Simulation summary

ωB97M-V//PBE0-D3(BJ) gives the gas-phase reaction InEt2(hmds) + H2O → InEt2(OH) + SiMe3(NHSiMe3) (hmds: bis(trimethylsilyl)amido) (remark: not checked against measurements; the saddle lies below the separated products; the reactants first form a complex; the barrier from the reactants' complex may be much higher) a ΔH^‡ at 298 K for one step, referenced to isolated reactants of -22.8 kJ/mol, a G$_{TS}$ − ΣG(separated reactants) at 298 K and 1 bar, one step of 27 kJ/mol, a G$_{TS}$ − ΣG(separated reactants) at 500 K and 1 bar, one step of 60 kJ/mol and a G$_{TS}$ − ΣG(separated reactants) at 700 K and 1 bar, one step of 92 kJ/mol.

optB88-vdW//PBE0-D3(BJ) predicts that the gas-phase reaction vtms → Si(CH2)(CH3)(CHCH2) + CH4 (vtms: vinyltrimethylsilane, SiC5H12) (remark: the same calculation in ωB97M-V missed its lab check on main-group barriers) has an activation enthalpy at 298 K (one step) of 344.3 kJ/mol.

r²SCAN-D4//ωB97M-V gives the gas-phase reaction Ru(CH2CHCH2)2(cod) → RuH(CH2CHCH2)(cod) + CH2CCH2 (cod: 1,5-cyclooctadiene) (remark: the same calculation in ωB97M-V missed its lab check on main-group barriers; the saddle lies below the separated products; a bond opens before this saddle, over an unknown barrier) an activation enthalpy at 298 K (one step) of 132.9 kJ/mol.

ωB97M(2)//PBE0-D3(BJ) predicts that the gas-phase reaction InMe2(O2CH) → InHMe2 + CO2 (remark: not checked against measurements) has an enthalpy of activation at 298 K (one step) of 153.2 kJ/mol.

ωB97M-V//PBE0-D3(BJ) predicts that the gas-phase reaction Rh(dmap)3 + H2 → RhH(dmap)2 + Hdmap (dmap: 1-dimethylamino-2-propoxo) (remark: not checked against measurements; oxidative addition wasn't searched) has a ΔH^‡ at 298 K for one step, referenced to isolated reactants of 77.2 kJ/mol, a G$_{TS}$ − ΣG(separated reactants) at 298 K and 1 bar, one step of 105 kJ/mol, a G$_{TS}$ − ΣG(separated reactants) at 500 K and 1 bar, one step of 128 kJ/mol and a G$_{TS}$ − ΣG(separated reactants) at 700 K and 1 bar, one step of 152 kJ/mol.

RPBE//PBE0-D3(BJ) predicts that the gas-phase reaction AlH2Br → AlBr + H2 (remark: the same calculation in ωB97M-V missed its lab check on main-group barriers) has an activation enthalpy at 298 K (one step) of 274.7 kJ/mol.

ωB97M-V//ωB97X-D3(BJ) gives the gas-phase reaction SiCl(CH3)3 + Si(OH)(NH2)3 → Si(CH3)3(OSi(NH2)3) + HCl (second reactant: a molecular model of a silanol on nitride; surface modeled: silicon nitride) (remark: not checked against measurements) a 298 K activation enthalpy for the singlet channel measured from the separated-reactant asymptote of 86.3 kJ/mol.

PBE0-D3(BJ)//ωB97X-D3(BJ) predicts that the gas-phase silylation MoHCp(CO)3 + SiH4 → Mo(SiH3)Cp(CO)3 + H2 (remark: not checked against measurements; part of the path wasn't followed, so the barrier may be higher) has a 298 K activation enthalpy for the singlet channel measured from the separated-reactant asymptote of 172.2 kJ/mol.